Calculated properties

At the r²SCAN level, cubic W (Im-3m) ((123)[11-1] shear loading, all other σ<sub>ij</sub> = 0) shows an ε<sub>⊥</sub> (normal to the slip plane) at shear strain γ = 1.4% of 0.1 %, an ε<sub>⊥</sub> (normal to the slip plane) at shear strain γ = 3.5% of 0.2 %, an ε<sub>⊥</sub> (normal to the slip plane) at shear strain γ = 7% of 0.7 %, an ε<sub>⊥</sub> (normal to the slip plane) at shear strain γ = 10.5% of 1.4 %, an ε<sub>⊥</sub> (normal to the slip plane) at shear strain γ = 14% of 2.3 % and an ε<sub>⊥</sub> (normal to the slip plane) at shear strain γ = 17.5% of 3.1 %.

According to r²SCAN, tetragonal ZrO<sub>2</sub> (P4<sub>2</sub>/nmc) (tetragonal structure, in shear on (010) along [100], other stresses relaxed) (remark: past the first instability in r2SCAN) has an ε<sub>⊥</sub> (normal to the slip plane) at shear strain γ = 22.8% of 7.2 % and an ε<sub>⊥</sub> (normal to the slip plane) at shear strain γ = 24.5% of 8.3 %.

According to r²SCAN, cubic Si (Fd-3m) ((110) equi-biaxial tensile straining with free Poisson relaxation perpendicular to the plane) has an out-of-plane strain at 12% biaxial strain of -3.0 %, an out-of-plane strain at 14% biaxial strain of -3.1 %, an out-of-plane strain at 16% biaxial strain of -3.2 %, an out-of-plane strain at 18% biaxial strain of -3.4 %, an out-of-plane strain at 20% biaxial strain of -3.6 % and an out-of-plane strain at 22% biaxial strain of -3.9 %.

At the r²SCAN level, C (Fd-3m) (in shear on (110) along [1-10], other stresses relaxed) shows an ε<sub>⊥</sub> (normal to the slip plane) at shear strain γ = 40.2% of -0.9 %, an ε<sub>⊥</sub> (normal to the slip plane) at shear strain γ = 42% of -0.8 % and an ε<sub>⊥</sub> (normal to the slip plane) at shear strain γ = 45.5% of -0.2 %.

At the r²SCAN level, InP (F-43m) (in biaxial tension in (100), equal strains in the plane, free along its normal) shows an out-of-plane strain at 23% biaxial strain of -33.2 % and an out-of-plane strain at 24% biaxial strain of -46.6 %.

According to r²SCAN, trigonal SiO<sub>2</sub> (P3<sub>1</sub>21) (α-quartz type, equibiaxial tensile strain in the (11-20) plane, relaxed along the plane normal) has an out-of-plane strain at 0.8% biaxial strain of -0.2 %, an out-of-plane strain at 2% biaxial strain of -0.3 %, an out-of-plane strain at 4% biaxial strain of -0.1 %, an out-of-plane strain at 4.5% biaxial strain of 0.0 %, an out-of-plane strain at 5% biaxial strain of 0.2 % and an out-of-plane strain at 6% biaxial strain of -0.5 %.

According to r²SCAN, hexagonal GaN (P6<sub>3</sub>mc) (wurtzite-type, sheared along [1-100] on (0001) with the remaining stresses relaxed to zero) has an ε<sub>⊥</sub> (normal to the slip plane) at shear strain γ = 21% of 0.5 %, an ε<sub>⊥</sub> (normal to the slip plane) at shear strain γ = 24.5% of 0.7 %, an ε<sub>⊥</sub> (normal to the slip plane) at shear strain γ = 28% of 0.8 %, an ε<sub>⊥</sub> (normal to the slip plane) at shear strain γ = 31.5% of 0.8 %, an ε<sub>⊥</sub> (normal to the slip plane) at shear strain γ = 33.3% of 0.8 % and an ε<sub>⊥</sub> (normal to the slip plane) at shear strain γ = 35% of 0.9 %.

According to r²SCAN, cubic TaN (Fm-3m) ((110)[1-10] shear loading, all other σ<sub>ij</sub> = 0) (remark: in r2SCAN the structure is unstable, or nearly so, even before it's strained) has an ε<sub>⊥</sub> (normal to the slip plane) at shear strain γ = 1.4% of 0.1 %, an ε<sub>⊥</sub> (normal to the slip plane) at shear strain γ = 3.5% of 0.5 %, an ε<sub>⊥</sub> (normal to the slip plane) at shear strain γ = 7% of 2.0 %, an ε<sub>⊥</sub> (normal to the slip plane) at shear strain γ = 10.5% of 3.8 %, an ε<sub>⊥</sub> (normal to the slip plane) at shear strain γ = 12.2% of 5.0 % and an ε<sub>⊥</sub> (normal to the slip plane) at shear strain γ = 13% of 5.7 %.

At the r²SCAN level, an ordered alloy with Sc substituting for 1 of 8 Al atoms in AlN (P6<sub>3</sub>mc) (B4 parent lattice, cell formula Al<sub>7</sub>ScN<sub>8</sub>, cell symmetry P3m1, total charge 0, shear plane (10-10), shear direction [-12-10], all other stresses zero) shows an ε<sub>⊥</sub> (normal to the slip plane) at shear strain γ = 21% of 3.0 % and an ε<sub>⊥</sub> (normal to the slip plane) at shear strain γ = 24.5% of 3.5 %.

At the r²SCAN level, cubic Ge (Fd-3m) (sheared along [11-2] on (111) with all other stress components relaxed to a constant 2 GPa hydrostatic tension, stress and strain in excess of their hydrostatic values) shows an ε<sub>⊥</sub> (normal to the slip plane) at shear strain γ = 1.4% of 0.0 %, an ε<sub>⊥</sub> (normal to the slip plane) at shear strain γ = 3.5% of 0.0 %, an ε<sub>⊥</sub> (normal to the slip plane) at shear strain γ = 7% of 0.1 %, an ε<sub>⊥</sub> (normal to the slip plane) at shear strain γ = 10.5% of 0.3 %, an ε<sub>⊥</sub> (normal to the slip plane) at shear strain γ = 14% of 0.4 % and an ε<sub>⊥</sub> (normal to the slip plane) at shear strain γ = 17.5% of 0.5 %.

At the r²SCAN level, an ordered alloy with P substituting for 1 of 4 As atoms in GaAs (F-43m) (charge-neutral Ga<sub>4</sub>As<sub>3</sub>P cell with P-43m symmetry, sheared on the (111) plane in the [11-2] direction, remaining stresses relaxed to zero) shows an ε<sub>⊥</sub> (normal to the slip plane) at shear strain γ = 21% of 0.1 %, an ε<sub>⊥</sub> (normal to the slip plane) at shear strain γ = 24.5% of 0.1 %, an ε<sub>⊥</sub> (normal to the slip plane) at shear strain γ = 28% of -0.1 %, an ε<sub>⊥</sub> (normal to the slip plane) at shear strain γ = 31.5% of -0.4 %, an ε<sub>⊥</sub> (normal to the slip plane) at shear strain γ = 35% of -0.7 % and an ε<sub>⊥</sub> (normal to the slip plane) at shear strain γ = 38.5% of -1.1 %.

According to r²SCAN, SiC (F-43m) (in shear on (111) along [1-10], other stresses relaxed) has an ε<sub>⊥</sub> (normal to the slip plane) at shear strain γ = 1.4% of 0.0 %, an ε<sub>⊥</sub> (normal to the slip plane) at shear strain γ = 3.5% of 0.0 %, an ε<sub>⊥</sub> (normal to the slip plane) at shear strain γ = 7% of 0.1 %, an ε<sub>⊥</sub> (normal to the slip plane) at shear strain γ = 10.5% of 0.1 %, an ε<sub>⊥</sub> (normal to the slip plane) at shear strain γ = 14% of 0.2 % and an ε<sub>⊥</sub> (normal to the slip plane) at shear strain γ = 17.5% of 0.2 %.